Calculated properties

- AuNi2La in Pmma: r2SCAN meta-GGA mean Bader effective charge QB of La 1.49 e, mean Bader effective charge QB of Ni -0.24 e, mean Bader effective charge QB of Au -1.00 e
- RhBa4 in Cmce: r²SCAN+rVV10 mean Bader effective charge QB of Ba 0.50 e, mean Bader effective charge QB of Rh -2.00 e
- Sn2CdMgK4 in P-6m2: r2SCAN meta-GGA mean Bader effective charge QB of K 0.71 e, mean Bader effective charge QB of Mg 1.15 e, mean Bader effective charge QB of Cd -0.28 e, mean Bader effective charge QB of Sn -1.85 e
- PuSe2Br2 in P-1: r²SCAN+rVV10 mean Bader effective charge QB of Pu 1.89 e, mean Bader effective charge QB of Se -0.34 e, mean Bader effective charge QB of Br -0.60 e
- Ga2NiHf in I4mm: r2SCAN meta-GGA mean Bader effective charge QB of Hf 1.52 e, mean Bader effective charge QB of Ni -0.87 e, mean Bader effective charge QB of Ga -0.32 e
- SrO2H2 in Pnma: r2SCAN meta-GGA mean Bader effective charge QB of Sr 1.65 e, mean Bader effective charge QB of O -1.37 e, mean Bader effective charge QB of H 0.54 e
- Ag2IrLa6 in P2_1/c: r2SCAN meta-GGA mean Bader effective charge QB of La 0.89 e, mean Bader effective charge QB of Ir -2.05 e, mean Bader effective charge QB of Ag -1.66 e
- Pd4Eu3P4 in Pmmm: r2SCAN meta-GGA mean Bader effective charge QB of Eu 1.44 e, mean Bader effective charge QB of Pd -0.40 e, mean Bader effective charge QB of P -0.69 e
- ZnPbRb2I6 in R3: r²SCAN+rVV10 mean Bader effective charge QB of Rb 0.85 e, mean Bader effective charge QB of Pb 0.95 e, mean Bader effective charge QB of Zn 0.82 e, mean Bader effective charge QB of I -0.58 e
- Sr2BiGaSe5 in Cmc21: r²SCAN+rVV10 mean Bader effective charge QB of Sr 1.53 e, mean Bader effective charge QB of Bi 1.16 e, mean Bader effective charge QB of Ga 1.02 e, mean Bader effective charge QB of Se -1.05 e
- Zn4SeS3 in R3m: r2SCAN meta-GGA mean Bader effective charge QB of Zn 0.93 e, mean Bader effective charge QB of Se -0.83 e, mean Bader effective charge QB of S -0.96 e
- Ga5Ni6Mg in Cmmm: r2SCAN meta-GGA mean Bader effective charge QB of Mg 1.60 e, mean Bader effective charge QB of Ni -0.47 e, mean Bader effective charge QB of Ga 0.24 e
- alpha-quartz SiO2 in P3_221: r2SCAN meta-GGA mean Bader effective charge QB of Si 3.37 e, mean Bader effective charge QB of O -1.68 e
- Cr2AlFrO8 in P-3m1: r²SCAN+U mean Bader effective charge QB of Fr 0.95 e, mean Bader effective charge QB of Al 2.62 e, mean Bader effective charge QB of Cr 2.24 e, mean Bader effective charge QB of O -1.01 e
- Ba4(CN2)N2 in Pnma: r2SCAN meta-GGA mean Bader effective charge QB of Ba 1.33 e, mean Bader effective charge QB of C 1.55 e, mean Bader effective charge QB of N -1.72 e
- WCsCl6 in R-3: r²SCAN+U+rVV10 mean Bader effective charge QB of Cs 0.89 e, mean Bader effective charge QB of W 2.39 e, mean Bader effective charge QB of Cl -0.55 e
- Na2Li(NH2)3 in P42/m: r2SCAN meta-GGA mean Bader effective charge QB of Na 0.86 e, mean Bader effective charge QB of Li 0.88 e, mean Bader effective charge QB of N -1.44 e, mean Bader effective charge QB of H 0.29 e
- Y2Mo3O12 in C2/c: r2SCAN meta-GGA mean Bader effective charge QB of Y 2.34 e, mean Bader effective charge QB of Mo 2.79 e, mean Bader effective charge QB of O -1.09 e
- WMn3O6 in R-3: r²SCAN+U mean Bader effective charge QB of Mn 1.57 e, mean Bader effective charge QB of W 3.20 e, mean Bader effective charge QB of O -1.32 e
- GaZn7 in I4/mmm: r2SCAN meta-GGA mean Bader effective charge QB of Zn 0.02 e, mean Bader effective charge QB of Ga -0.14 e
- Pd4Cu5 in I4/mmm: r2SCAN meta-GGA mean Bader effective charge QB of Pd -0.24 e, mean Bader effective charge QB of Cu 0.19 e
- YPm4Ce3N8 in R-3m: r2SCAN meta-GGA mean Bader effective charge QB of Ce 1.84 e, mean Bader effective charge QB of Pm 1.78 e, mean Bader effective charge QB of Y 1.94 e, mean Bader effective charge QB of N -1.82 e
- Ca2CoRh2Ir2B4 in Fmmm: r2SCAN meta-GGA mean Bader effective charge QB of Ca 1.41 e, mean Bader effective charge QB of Co -0.08 e, mean Bader effective charge QB of Rh -0.50 e, mean Bader effective charge QB of Ir -0.64 e, mean Bader effective charge QB of B -0.12 e
- K2Pd2UTe4 in C2/m: r²SCAN+rVV10 mean Bader effective charge QB of K 0.79 e, mean Bader effective charge QB of Pd -0.23 e, mean Bader effective charge QB of U 1.71 e, mean Bader effective charge QB of Te -0.70 e
- SrPbCl4 in I41/amd: r²SCAN+rVV10 mean Bader effective charge QB of Sr 1.65 e, mean Bader effective charge QB of Pb 1.39 e, mean Bader effective charge QB of Cl -0.76 e
- V2C in Pnma: r2SCAN meta-GGA mean Bader effective charge QB of V 0.94 e, mean Bader effective charge QB of C -1.87 e
- MnAg2GeS4 in Pna2_1: r2SCAN meta-GGA mean Bader effective charge QB of Ag 0.45 e, mean Bader effective charge QB of Mn 1.24 e, mean Bader effective charge QB of Ge 1.43 e, mean Bader effective charge QB of S -0.89 e
- Sn2TiRbCl8 in P-1: r²SCAN+U+rVV10 mean Bader effective charge QB of Rb 0.89 e, mean Bader effective charge QB of Ti 1.91 e, mean Bader effective charge QB of Sn 1.35 e, mean Bader effective charge QB of Cl -0.69 e
- RbAg3Cd(CN)6 in P312: r2SCAN meta-GGA mean Bader effective charge QB of Rb 0.89 e, mean Bader effective charge QB of Ag 0.47 e, mean Bader effective charge QB of Cd 1.42 e, mean Bader effective charge QB of C 0.84 e, mean Bader effective charge QB of N -1.46 e
- Mo5Nb6Ge in Immm: r2SCAN meta-GGA mean Bader effective charge QB of Nb 0.64 e, mean Bader effective charge QB of Mo -0.57 e, mean Bader effective charge QB of Ge -1.01 e
- GaNi2Mg2 in Immm: r2SCAN meta-GGA mean Bader effective charge QB of Mg 1.56 e, mean Bader effective charge QB of Ni -1.36 e, mean Bader effective charge QB of Ga -0.40 e
- CsPuSnSe3 in P21/m: r²SCAN+rVV10 mean Bader effective charge QB of Cs 0.80 e, mean Bader effective charge QB of Pu 1.73 e, mean Bader effective charge QB of Sn 0.72 e, mean Bader effective charge QB of Se -1.08 e